Calculated properties

A (11-20)-oriented surface of AlSc3N4 (space group R-3m) (4.6 Å thick layer) was studied in r²SCAN, where its CBM depth below vacuum equals 3.18 eV.

The (110) surface of NaI (space group Fm-3m) (9.0 Å film) was studied in HSEsol, where its CBM depth below vacuum equals 2.19 eV. When NaI (Fm-3m) is measured, the electron affinity is 1.5 eV.

Within GGA-PBE, the (10-10) surface of AlGaN2 (space group R-3m) (4.3 Å film) is found to have a surface formation energy of 2.46 J/m^2.

A chlorine substitutional on tellurium (ClTe) in PtSTe (space group P-3m1) (1 in every 8 substituted) was studied in r²SCAN+D3(BJ), where its density of states N(E) averaged over approximately EF ± 0.4 eV equals 0.307 states/eV per atom.

Within GGA-PBEsol, a neutral antimony vacancy (VSb) (next to 2 Al and 2 Ga) in AlGa2InSb4 (space group Pmm2) (32-atom cell, μi = μi(pure element)) is found to have an E_f of 3.04 eV.

Within MACE-MPA-0+D3(BJ) (machine-learned potential), a freestanding sheet of CeOS (space group P3m1) (1L) is found to have a cleaving energy of 0.28 J/m^2.

Within LDA, a (010) surface slab of SnPd (~8 Å thick, outermost Pd replaced by Au) is found to have an E_vac − EF of 4.75 eV.

Within GGA-PBEsol, a (0001)-oriented surface of Ni9Fe2Mn (space group P-3m1) (18.2 Å thick layer) is found to have an average distance from each atom to its closest neighbor of 2.449 Å, a slab thickness between the outermost nuclei of 16.09 Å and a separation of the closest pair of atoms of 2.423 Å.

Within GGA-PBEsol, a silicon substitutional on arsenic (SiAs) (site 3 of 3) in GaInPAs (space group P1) (1 in every 6 substituted) is found to have a unit cell dimension a of 4.008 Å, a b of 6.772 Å, a unit-cell parameter c of 10.73 Å, an average nearest-neighbor distance at the 4-coordinate dopant site of 2.490 Å and a volumetric strain based on volume per atom of -0.653 %.

Within LDA, a (11-20)-oriented surface of WC-type niobium nitride (11.7 Å thick layer) is found to have a surface formation energy of 3.39 J/m^2.

A (001) surface slab of SnSc2O5 (around 10 Å in thickness, indices relative to the ordered structure's axes, outermost O exchanged for Se) was studied in rSCAN, where its calculated E_gap equals 0.21 eV.

Within GGA-PBEsol, Sn2SiGeS4Se4 (space group C2) is found to have a polycrystalline longitudinal elastic wave velocity vl of 2.766 km/s, a polycrystalline transverse sound velocity of 1.596 km/s and a Debye characteristic temperature from elastic data of 176.5 K.

A (100)-oriented surface of SiGe (space group I-4m2) (slab thickness 3.9 Å, H-passivated) was studied in PW91, where its E_vac − E_VBM equals 4.96 eV.

A (001)-oriented surface of γ-CuTi (space group P4/nmm) (5.9 Å thick layer) was studied in GGA-PBE, where its surface formation energy equals 2.68 J/m^2.

Within rev-vdW-DF2, Be2Br3Cl (space group Cm) is found to have a conduction-band effective mass of 0.35 m_0.

A fluorine substitutional on oxygen (FO) in bixbyite gallium oxide (1 in every 24 substituted) was studied in r²SCAN (remark: doubtful), where its substitution energy equals 1.07 eV.